DFT results

Y3In2Al2 (space group C2/m) by r²SCAN => zz component of the In electric-field-gradient tensor in its principal axis system 12.8 ×10²¹ V/m², η of the EFG at In 0.51, In quadrupolar coupling constant C_Q (absolute value) 239 MHz, highest-frequency In NQR line 39.0 MHz, zz component of the Al electric-field-gradient tensor in its principal axis system 1.63 ×10²¹ V/m², η of the EFG at Al 0.09
Hf5Mn4Rh (space group P4/mmm) by r²SCAN => shear modulus of elasticity 69.9 GPa, Young's modulus of elasticity 178 GPa, Poisson coefficient 0.27, density 12.2 g/cc, bulk modulus of elasticity 130 GPa, universal anisotropy index A^U 0.07